Calculated properties

PBE+D3(BJ) run on InGa₃Te₄ in P3m1, trigonal, substitutional Sn on the In site, substituted fraction x = 1/4 finished: substitutional energy = 0.7 eV
r2SCAN+D3(BJ) run on Sc₂In₂GaN₅ in Cm, monoclinic, substitutional C on the N site (site 4 of 5), substituted fraction x = 1/15 finished: substitutional energy = 3.4 eV
DFT-PBE run on cesium calcium chloride in Cmmm, orthorhombic, substitutional Lu on the Ca site, -1.5% biaxial strain in the (110) plane (indexed on the ordered cell), 1 in 6 finished: substitutional energy = 2.6 eV
PBE+D3(BJ) run on In₃GaS₄ in P3m1, trigonal, substitutional Sn on the In site (site 1 of 3), substituted fraction x = 1/12 finished: substitutional energy = 1.2 eV
PBE+D3(BJ) run on InGa3Se2S2 in P3m1, As substituting for Se (site 1 of 2), 1 in 8 finished: substitutional energy = 1.5 eV
DFT-PBE run on cubic cadmium telluride, substitutional Ga on the Cd site, substituted fraction x = 1/16 finished: substitutional energy = 1.0 eV
PET-OMAD-S (machine-learned potential) run on GeSi₃ in P3m1, trigonal, substitutional Ga on the Si site (next to 1 Ge and 3 Si), substituted fraction x = 1/27 finished: substitutional energy = 0.2 eV
DFT-PBE run on TiCuSb in P6₃/mmc, hexagonal, substitutional Nb on the Ti site, substituted fraction x = 1/12 finished: substitutional energy = 0.6 eV
RPBE run on Al₃As₂Sb in P3m1, trigonal, substitutional Ge on the Sb site, substituted fraction x = 1/4 (remark: doubtful: it includes the strain energy of another functional's geometry) finished: substitutional energy = 0.7 eV
DFT-PBEsol run on K₂TiWO₆ in Amm2, orthorhombic, substitutional Cl on the O site (next to 1 W), substituted fraction x = 1/18 finished: substitutional energy = 1.9 eV
DFT-PBEsol run on magnesium diselenite in Pbcn, orthorhombic, substitutional S on the Se site, substituted fraction x = 1/8 finished: substitutional energy = -1.0 eV
PW91 run on Ga₃AlAs₃Sb in Pm, monoclinic, substitutional Cd on the Al site, substituted fraction x = 1/4 (remark: doubtful: it includes the strain energy of another functional's geometry) finished: substitutional energy = 1.1 eV
PBE+D3(BJ) run on Ge3N4 in I-43d, O substituting for N, 1 in 16 (remark: doubtful: it includes the strain energy of another functional's geometry) finished: substitutional energy = -0.5 eV
MACE-MPA-0 (machine-learned potential) run on SiGe in Imm2, Sb substituting for Ge, 1 in 16 finished: substitutional energy = 0.3 eV
PET-OMat-S (machine-learned potential) run on Ti₃V₂Ge₃ in P6₃/mcm, hexagonal, substitutional W on the vanadium site, substituted fraction x = 1/8 finished: substitutional energy = 0.8 eV
SevenNet-0 (machine-learned potential) run on SnGeSi₆ in P-42m, tetragonal, substitutional Bi on the Sn site, substituted fraction x = 1/4 finished: substitutional energy = 0.7 eV
DFT-PBEsol run on Mn₆Ni₁₆P₇ in Fm-3m, cubic, substitutional C on the P site (site 1 of 2), substituted fraction x = 1/7 finished: substitutional energy = 2.8 eV
PET-MAD-S 1.6 (machine-learned potential) run on Y₂Pt₂BiSb in R3m, rhombohedral, substitutional Pb on the Sb site, substituted fraction x = 1/4 finished: substitutional energy = 1.1 eV
DFT-PBE run on GaAlSbBi in P3m1, trigonal, substitutional Pb on the Ga site, +0.75% biaxial strain in the (0001) plane (indexed on the ordered cell), 1 in 9 (remark: doubtful) finished: substitutional energy = 0.7 eV
DFT-r2SCAN run on Ta₃AlC₂ MAX phase, substitutional B on the C site, substituted fraction x = 1/16 (remark: doubtful: it includes the strain energy of another functional's geometry) finished: substitutional energy = 0.2 eV
DFT-PBEsol run on GdPtBi in F-43m, Sn substituting for Bi, 1 in 8 finished: substitutional energy = -0.1 eV
DFT-PBEsol run on Cs₂LiIrC₆N₆ in Fm-3m, cubic, substitutional K on the Cs site, substituted fraction x = 1/4 finished: substitutional energy = 0.6 eV
PET-OMAD-S (machine-learned potential) run on HfZrS₄ in P2/m, monoclinic, substitutional Sb on the Hf site, substituted fraction x = 1/4 (remark: doubtful: it includes the strain energy of another functional's geometry) finished: substitutional energy = 4.5 eV
DFT-r2SCAN run on Zr₂SSe₂Te in P3m1, trigonal, substitutional Ta on the Zr site (6-fold site), substituted fraction x = 1/8 (remark: doubtful: it includes the strain energy of another functional's geometry) finished: substitutional energy = 1.9 eV
MACE-MPA-0 (machine-learned potential) run on MoRu₇ in Cmm2, orthorhombic, substitutional W on the Mo site, substituted fraction x = 1/4 finished: substitutional energy = 0.0 eV
PET-OMAD-S+D3(BJ) (machine-learned potential) run on Ge₂Si₇C₃ in Cm, monoclinic, substitutional In on the Ge site (4-fold site), substituted fraction x = 1/6 finished: substitutional energy = 1.2 eV
DFT-PBEsol run on CdZnSn2O6 in R3, Ta substituting for Sn (site 1 of 2), 1 in 8 finished: substitutional energy = -3.2 eV
DFT-r2SCAN run on Ta2SiGe in Imm2, Ga substituting for Si, 1 in 8 finished: substitutional energy = 0.2 eV
MACE-MPA-0 (machine-learned potential) run on PZT 50/50 in P4mm, tetragonal, substitutional Bi on the Pb site (site 2 of 2), substituted fraction x = 1/8 finished: substitutional energy = 0.5 eV
DFT (LDA) run on SnSi2CGe2 in P3m1, Sb substituting for Ge (next to 3 Si and 1 Sn), 1 in 8 finished: substitutional energy = 1.1 eV
DFT-r2SCAN run on Sn₂S₃Se in P2/m, monoclinic, substitutional Bi on the Se site, substituted fraction x = 1/4 (remark: doubtful: it includes the strain energy of another functional's geometry) finished: substitutional energy = 1.9 eV
DFT (LDA) run on In₂GaPAs₂ in P3m1, trigonal, substitutional Si on the In site (next to 3 As and 1 P), substituted fraction x = 1/8 (remark: doubtful: it includes the strain energy of another functional's geometry) finished: substitutional energy = 0.6 eV